Computed values

DFT (r2SCAN) run on tetragonal TaFeC (space group No. 129) finished: density = 11.85 g/cm³, energy above competing phases = 15 meV/atom, cohesive energy = 7.19 eV/atom, states at Fermi level = 0.18 per eV per atom